{"formula": "WSi (001)", "sg": "P4/nmm", "xc": "RPBE", "remark": "on (001), C nearest to Si and W, O to Si", "dissociative adsorption barrier of gas-phase CO (RPBE) [eV]": 0.26}
{"formula": "Ti2ReNi2Ga (11-20)", "sg": "P-3m1", "xc": "RPBE", "remark": "on (11−20), with the saddle 0.73 eV below the gas", "dissociative adsorption barrier of gas-phase CO (RPBE) [eV]": 0.00}
{"formula": "Mn5Si3B (11-22)", "sg": "P6_3/mcm", "xc": "RPBE", "remark": "on (11−22), next to Mn and Si", "dissociative adsorption barrier of gas-phase CO (RPBE) [eV]": 0.82, "RPBE activation energy for CO* dissociation [eV]": 2.30, "DFT-RPBE transition state energy for dissociative chemisorption of CO [eV]": 0.82}
{"formula": "Nb3Ir5 (101)", "sg": "I4/mmm", "xc": "RPBE", "remark": "on the NbIr side of (101), with the saddle 0.84 eV below the gas", "dissociative adsorption barrier of gas-phase CO (RPBE) [eV]": 0.00}